Simulation summary

crystal & symmetry & functional & remark & enthalpy of formation [eV atom⁻¹] \\
\hline
Pt$_4$InSn$_7$ & P$\bar{4}$3m & PET-OMAD-S (machine-learned potential) & - & -0.49 \\
YAuAg & Cmcm & HSE06 & - & -0.64 \\
RbSnH & Ama2 & RPA@r2SCAN & doubtful: it includes the strain energy of another functional's geometry & -0.22 \\
Cs2AcLaS4 & P2/m & HSE06 & - & -2.07 \\